Simulation summary

Task: estimate the ωB97X-D3(BJ) result for the transition state of the gas-phase silylation Mo((CH3)3CN)2Cl2 + SiH4 → Mo((CH3)3CN)2(SiH3)Cl + HCl (via the spin-singlet route).
Answer: Mo···Cl separation in the bond undergoing cleavage 2.63 Å, Mayer bond order (MBO) of the Mo–Cl bond being broken 0.48, H···Si separation in the bond undergoing cleavage 1.93 Å, Mayer bond order (MBO) of the H–Si bond being broken 0.20, length of the developing molybdenum–silicon bond 2.63 Å and Mayer bond order (MBO) of the Mo–Si bond being formed 0.75

Task: estimate the ωB97X-D3(BJ) result for the gas-phase protolysis Mo(NH2)2Cl2 + NH3 → Mo(NH2)3Cl + HCl.
Answer: r(Mo–Cl) of the reacting bond in the first reactant 2.28 Å, BO_Mayer(Mo–Cl) of the reacting bond in reactant 1 1.08, Hirshfeld atomic charge on molybdenum in reactant 1 0.69 e, H–N interatomic distance for the bond undergoing reaction in the second reactant 1.01 Å and Mayer bond order (MBO) of the reactive H–N bond in the second reactant 1.00

Task: estimate the ωB97X-D3(BJ) result for the gas-phase conversion of MoOCl3 to MoO(SiHCl2)Cl2 via silylation by SiH2Cl2 with release of HCl.
Answer: r(Mo–Cl) of the reacting bond in the first reactant 2.24 Å, BO_Mayer(Mo–Cl) of the reacting bond in reactant 1 1.09, Hirshfeld atomic charge on molybdenum in reactant 1 0.76 e, H–Si interatomic distance for the bond undergoing reaction in the second reactant 1.47 Å and Mayer bond order (MBO) of the reactive H–Si bond in the second reactant 0.94